Calculated properties

Within r²SCAN+rVV10, a gain peak (mostly the antisymmetric deformation of CH3 bonded to N) in the infrared difference spectrum (after less before, reacting groups only, field normal to the surface, 20 cm-1 line width) of the step La-O-H* + Hf(NMe2)4 → La-O-Hf(NMe2)3* + HNMe2 (earlier: LaCp3 binds at O-H and loses Cp as CpH, then H2O replaces the grafted group's Cp with OH, releasing CpH (twice)) on OH-terminated α-cristobalite SiO2(101) with 4.9 single Si-OH groups per nm² (1.6 nm² surface cell) (remark: not checked against measurements; other bonds also changed, which the equation doesn't show; the product may have lower forms) is found to have an IR intensity increase ΔI per cell, as one line of the same peak height of 12 km/mol.